Computed values

Within hybrid DFT (HSE06), the Vac_Ga-Vac_N complex in alpha-gallium(III) nitride (charge +2, spin 1, about Cs symmetry, nucleus: Ga with 4 N at 1.93 to 1.95 Å, 1.93 Å from the atom with the most spin, mean of 2 alike) (remark: the isotropic part lacks core polarization) is found to have a ⁶⁹Ga isotropic hyperfine coupling of -49.4 MHz and a Ga-69 dipolar hyperfine constant A_dip (A∥ = A_iso + 2A_dip) of 0.40 MHz.
The N_O-Vac_O complex in IGZO (P2/m, #10) (Ga and Zn ordered in rows, charge 0, spin 1/2, on the O site with 2 Ga and 2 Zn at a mean 1.99 Å and the O site with 2 Ga and 2 Zn at a mean 2.03 Å, about C1 symmetry, nucleus: Ga with 4 O at 1.90 to 2.07 Å, with the most spin) was studied in DD-PBE0 on HSE06 geometries (remark: this charge is never the stable one; the isotropic part lacks core polarization), where its ⁶⁹Ga isotropic hyperfine coupling equals 1528 MHz and its Ga-69 dipolar hyperfine constant A_dip (A∥ = A_iso + 2A_dip) equals 48.8 MHz.
Within PBEsol on HSE06 geometries, the C_O-F_O complex in monoclinic gallium(III) oxide (charge 0, spin 1/2, on the O site with 3 Ga at a mean 1.91 Å and the O site with 3 Ga at a mean 1.87 Å, about C1 symmetry, nucleus: Ga with 1 C at 1.88 Å and 3 O at 1.92 to 1.99 Å, 1.88 Å from the atom with the most spin) (remark: this charge is never the stable one; the isotropic part lacks core polarization) is found to have a ⁶⁹Ga isotropic hyperfine coupling of -225 MHz and a Ga-69 dipolar hyperfine constant A_dip (A∥ = A_iso + 2A_dip) of 7.22 MHz.
P_Ga in ZB gallium(III) arsenide (charge +1, spin 1/2, about C3v symmetry, nucleus: Ga with 4 As at 2.45 to 2.46 Å, 6.16 Å from the atom with the most spin, mean of 6 alike) was studied in PBEsol on HSE06 geometries (remark: the isotropic part lacks core polarization), where its ⁶⁹Ga isotropic hyperfine coupling equals 58.6 MHz and its Ga-69 dipolar hyperfine constant A_dip (A∥ = A_iso + 2A_dip) equals 1.41 MHz.